Simulation summary

InP/GaSb₀.₆₂₅P₀.₃₇₅ on InP(001); HSE06+SOC; hole barrier from the first layer into the second: -0.812 eV; calculated first layer's gap: 1.384 eV